Ni8Mg (I4/mmm), on the lattice of Ni8Al
functional: r2SCAN
transverse speed of sound in a polycrystal: 3.422 km/s
elastic Debye temperature: 516.0 K

Al6N5P (#146)
functional: r2SCAN
transverse speed of sound in a polycrystal: 5.814 km/s
elastic Debye temperature: 845.9 K

Sr2AuAl (#38)
functional: r2SCAN
transverse speed of sound in a polycrystal: 1.543 km/s
elastic Debye temperature: 162.9 K

AgGe2Te3 (#12), C2/m configuration
functional: MACE-MPA-0 (machine-learned potential)
transverse speed of sound in a polycrystal: 1.754 km/s
elastic Debye temperature: 196.2 K

UPd2Al3 (#191)
functional: r2SCAN
remark: not the ground state
transverse speed of sound in a polycrystal: 3.010 km/s
elastic Debye temperature: 382.0 K

Co3Pt4Cu (#123)
functional: PBEsol
transverse speed of sound in a polycrystal: 2.620 km/s
elastic Debye temperature: 370.2 K

Pb2Cd2SnSe5 (#2), P-1 ordering, 60% unlike pairs
functional: MACE-MPA-0 (machine-learned potential)
transverse speed of sound in a polycrystal: 1.649 km/s
elastic Debye temperature: 182.9 K

Hf3TaAl2C2 (P-6m2)
functional: PET-OMAD-S (machine-learned potential)
transverse speed of sound in a polycrystal: 2.995 km/s
elastic Debye temperature: 394.4 K

SrLaAgZn (#8)
functional: PET-MAD-S 1.6 (machine-learned potential)
transverse speed of sound in a polycrystal: 1.404 km/s
elastic Debye temperature: 152.9 K

BeZn3SeTe3 (#38)
functional: PBEsol
transverse speed of sound in a polycrystal: 2.265 km/s
elastic Debye temperature: 257.0 K

KAuCdSe2 (#13)
functional: PBEsol
transverse speed of sound in a polycrystal: 1.088 km/s
elastic Debye temperature: 120.2 K

Pb3HgTe4 (#15), P1 ordering, 42% unlike pairs
functional: PET-OMat-S (machine-learned potential)
transverse speed of sound in a polycrystal: 1.275 km/s
elastic Debye temperature: 128.6 K

Ta2CrFe (#221)
functional: MACE-MPA-0 (machine-learned potential)
transverse speed of sound in a polycrystal: 2.834 km/s
elastic Debye temperature: 386.6 K

MoFe3B4 (Cm)
functional: MACE-MPA-0 (machine-learned potential)
transverse speed of sound in a polycrystal: 4.091 km/s
elastic Debye temperature: 662.5 K

VIr4Fe3 (#139)
functional: PBEsol
remark: not the ground state; doubtful: it relaxed to a cell whose proportions differ from the given one's by over 8%
transverse speed of sound in a polycrystal: 3.220 km/s
elastic Debye temperature: 455.8 K

Ni3Zn (#139)
functional: PBEsol
transverse speed of sound in a polycrystal: 2.915 km/s
elastic Debye temperature: 438.8 K